First-principles data

[DFT-r2SCAN] Ag14Mn2Se9 [P-3]: density of states at the Fermi level = 0.008 per eV per atom